Computed values

| Crystal | Space group | System | Method | Highest principal refractive index at 532 nm |
|---|---|---|---|---|
| half-Heusler LiMgAs | - | - | r2SCAN with the gap of HSE06, with independent particles | 2.99 |
| La3BiO6 | R-3 | gap: own, wavelength: 532, height: 106 | r2SCAN with the gap of HSE06, with independent particles | 2.18 |
| Sr4Al6MoO16 | I-4m2 | - | r2SCAN with the gap of HSE06, with independent particles | 1.67 |
| La2ZnO4 | Pnma | - | r2SCAN with the gap of HSE06, with independent particles | 1.97 |